PBE+U predicts that MnLi2F4 (space group No. 65) ((001)-plane biaxial strain: +2%) has a theoretical band-gap energy of 3.8 eV.
GW (G0W0 from PBEsol) gives ordered Ga0.5Al0.5As (space group No. 156) (P = 0.5 GPa) a theoretical band-gap energy of 1.3 eV.